Calculated properties

Formula & Space group & Method & Remark & Polycrystalline longitudinal elastic wave velocity v$_l$ [km s⁻¹] & Shear sound speed (polycrystalline) [km s⁻¹] & Elastic Debye temperature θ$_D$ [K] \\
\hline
Al$_2$BiSbO$_8$ & Immm, no. 71 & HSE12 & - & 7.564 & 4.271 & 646.5 \\
ordered ReSTe$_{0.25}$Se$_{0.75}$ & R3m, no. 160 & DFT (PBEsol) & - & 4.236 & 2.405 & 297.9 \\
KNaCuAs & Ama2, no. 40 & DFT (PBEsol) & - & 3.460 & 1.781 & 205.7 \\
Mg$_4$ZnCdO$_6$ & C2/m, no. 12 & DFT-LDA & - & 7.699 & 4.490 & 691.8 \\
Mn2FeSn & F-43m & PET-OMat-S (machine-learned potential) & - & 4.625 & 2.490 & 347.2 \\
NbRuAs & F$\bar{4}$3m, no. 216 & PET-OMAD-S (machine-learned potential) & - & 5.532 & 2.789 & 361.0 \\
Rb$_2$ZrI$_6$ & Fm$\bar{3}$m, no. 225 & PET-MAD-S 1.6 (machine-learned potential) & - & 1.863 & 0.863 & 82.24 \\
Hf$_3$MoZr$_2$C$_2$N$_4$ & Amm2, no. 38 & DFT (PBEsol) & - & 6.806 & 3.958 & 577.8 \\
ordered Ba$_{0.75}$Sr$_{0.25}$Mg & Im$\bar{3}$m, no. 229 & HSE06 hybrid DFT & - & 3.308 & 2.020 & 192.6 \\
ordered Sr$_{0.5}$Ca$_{1.5}$Bi$_3$ & C2, no. 5 & DFT (PBEsol) & - & 2.866 & 1.459 & 153.2 \\
Na$_2$CdGeSe$_3$S & Cm, no. 8 & r2SCAN meta-GGA & - & 3.160 & 1.630 & 189.0 \\
half-Heusler ZrRuTe & - & PET-MAD-S 1.6 (machine-learned potential) & - & 4.966 & 2.453 & 298.0 \\
RuRh7 & Fm-3m & PET-OMAD-S (machine-learned potential) & - & 6.436 & 3.796 & 526.4 \\
YRhPt & Imma, no. 74 & DFT (PBEsol) & - & 4.823 & 2.517 & 321.7 \\
Ti2Pt3 & C2/m & DFT (PBEsol) & - & 4.757 & 2.398 & 324.2 \\
ordered Mo$_{0.75}$W$_{0.25}$O$_2$ & Pm$\bar{3}$m, no. 221 & DFT (PBEsol) & - & 7.574 & 4.090 & 635.2 \\
TaWMoP$_3$ & Cm, no. 8 & DFT (PBEsol) & - & 6.340 & 3.651 & 493.9 \\
YLi$_4$Ag & F$\bar{4}$3m, no. 216 & DFT (PBEsol) & - & 3.572 & 1.597 & 204.8 \\
K$_2$LiSb & R3m, no. 160 & DFT (PBEsol) & doubtful: two programs disagree under PBEsol & 2.994 & 1.808 & 187.0 \\
Ta2NbCN2 & Cm & DFT (PBEsol) & - & 7.009 & 4.121 & 614.7 \\
ordered Ta$_{0.25}$Nb$_{0.75}$CoSi & P$\bar{4}$3m, no. 215 & GAM & - & 6.975 & 3.994 & 542.8 \\
CuNiBi2In8 & I4/mmm & DFT (PBEsol) & - & 3.025 & 1.324 & 151.8 \\
YZrAl$_4$ & F$\bar{4}$3m, no. 216 & PET-OMat-S (machine-learned potential) & - & 6.835 & 4.283 & 526.4 \\
LiScC & F$\bar{4}$3m, no. 216 & PET-OMat-S (machine-learned potential) & - & 8.369 & 4.693 & 669.4 \\
LiRhPdZn & F$\bar{4}$3m, no. 216 & PET-OMAD-S (machine-learned potential) & - & 4.772 & 2.386 & 339.9 \\
Ni$_2$PtPd & P4/mmm, no. 123 & DFT (PBEsol) & - & 5.080 & 2.597 & 371.1 \\
ordered Sn$_{0.1}$Ge$_{0.1}$Si$_{0.8}$ & Cm, no. 8 & PET-OMat-S (machine-learned potential) & - & 6.780 & 4.034 & 474.7 \\
ScTaAl$_4$ & F$\bar{4}$3m, no. 216 & PET-OMat-S (machine-learned potential) & - & 6.494 & 3.984 & 511.2 \\
HfPtSi & F$\bar{4}$3m, no. 216 & MACE-MPA-0 (machine-learned potential) & - & 4.791 & 2.307 & 290.3 \\
B5PAs2Sb2 & Imm2 & HSE12s & - & 7.484 & 4.814 & 642.1 \\
Nb$_2$MoCo & P4/mmm, no. 123 & DFT (PBEsol) & - & 5.579 & 2.683 & 363.1 \\
GaBN$_2$ & Cm, no. 8 & PET-OMAD-S (machine-learned potential) & - & 9.352 & 5.505 & 892.5 \\